| Compound | Space group | Case | Functional | Remark | Result |
|---|---|---|---|---|---|
| Hf4C2SbAs | P-6m2 | niobium substitutional on hafnium (site 1 of 2), 1/16 substitution | BEEF-vdW | - | density of electronic states g(E) within roughly 0.4 eV on either side of the Fermi level 0.410 states/eV per atom |
| Al4AuRu3 | Pmmm | - | r²SCAN+rVV10 | - | density of electronic states g(E) within roughly 0.4 eV on either side of the Fermi level 0.239 states/eV per atom |
| PdSrGe3 | I4mm | neutral interstitial xenon, supercell of 25 atoms | r2SCAN | - | density of electronic states g(E) within roughly 0.4 eV on either side of the Fermi level 0.290 states/eV per atom |
| GaNi2Ca | P63/mmc | neutral nickel-on-gallium antisite, relative to the pure elements, supercell of 32 atoms | HSE06 | doubtful: it includes the strain energy of another functional's geometry | defect formation energy 1.62 eV |
| Ti5S4 | I4/m | (110) surface, 6.6 Å film | r2SCAN | - | density of electronic states g(E) within roughly 0.2 eV on either side of the Fermi level 0.461 states/eV per atom |
| PdPtZrMg | F-43m | neutral palladium-on-zirconium antisite, supercell of 32 atoms | OFR2 | - | density of electronic states g(E) within roughly 0.4 eV on either side of the Fermi level 0.566 states/eV per atom |
| YIr4Ga6 | I-42m | (001) surface, 4.6 Å film | r²SCAN+SOC | - | density of electronic states g(E) within roughly 0.2 eV on either side of the Fermi level 0.586 states/eV per atom |
| Ga5In2Sb7 | I-4m2 | aluminum substitutional on gallium (site 2 of 3), 1/10 substitution | PBEsol | - | substitution energy 0.02 eV |